Computed values

Task: estimate the HSEsol result for TiOsCoGa (F-43m, #216) (remark: doubtful).
Answer: theoretical smallest valence-to-conduction band gap at the same k-point 0.632 eV

Task: estimate the HSE06 result for K2TeBr4I2 (C2/m, #12).
Answer: theoretical smallest valence-to-conduction band gap at the same k-point 2.689 eV

Q: What does HSE06 give for Sn4CdSe5 (I4/m)?
A: The theoretical smallest valence-to-conduction band gap at the same k-point is 0.423 eV.

Q: What does PBEsol+D3(BJ) give for Ag2SiSe3 (P21/c) (-3.6% uniaxial strain along [010])?
A: The theoretical smallest valence-to-conduction band gap at the same k-point is 0.808 eV.